r²SCAN run on Co7Ge2Si2 in P3m1, neutral Si vacancy (8-fold site), 33-atom cell finished: D(E) averaged from about 0.4 eV below to about 0.4 eV above E_F = 0.795 states/eV per atom, spin polarisation near the Fermi level = -39.38 %, total spin magnetic moment of the cell = 19.93 μB, max. atomic spin moment m_s = 2.088 μB
r²SCAN run on tetragonal Sc2PdSi2 in P4/mbm, (100)-oriented surface, 12.6 Å thin film finished: work function Φ = 3.6 eV